Computed values

According to ensemble Monte Carlo (on r²SCAN's valleys corrected by HSE06), tetragonal Ge3SiS8 (P-4m2) has a v_drift (electrons, F = 100 kV/cm) of 1.25 10⁷ cm/s.
At the ensemble Monte Carlo (on r²SCAN's valleys corrected by HSE06) level, trigonal LiYCd2Te4 (P3m1) (bands: hse06, direction: fastest, kelvin: 300, field: 100, length: 50) shows a v_drift (electrons, F = 100 kV/cm) of 0.40 10⁷ cm/s, an average electron energy at 100 kV/cm of 0.056 eV, an average electron velocity over the first 50 nm at 100 kV/cm of 0.39 10⁷ cm/s and a μ_e along the field (Monte Carlo) of 45 cm2/V·s.